DFT results

At the Meep, on r2SCAN with the gap of HSE06 level, Sc2IrO6 in P321 (gap: HSE06, wavelength: 329, period: 90, width: 27, height: 135) shows a WGP ER (λ = 329 nm) of 15.2 dB and a wire grid polarizer transmission (329 nm) of 70 %.